Calculated properties

According to PBEsol, Co substituting for Si at the coincidence interface of B20 CoSi(001) with O-terminated α-quartz SiO2(0001) (one antisite atom per 1.54 nm², matched at 8:7 surface cells, rotated by 0°, SiO2 strained by 2.9% and 1.8%) (remark: not checked against measurements; an idealized interface, with no sites tried inside the SiO2; the partner has distorted; the host has moments that may be an artifact; the interface was relaxed in a higher electronic state) has a segregation energy at the most stable site, relative to a substitutional site in bulk CoSi (negative = favorable segregation) of -0.30 eV.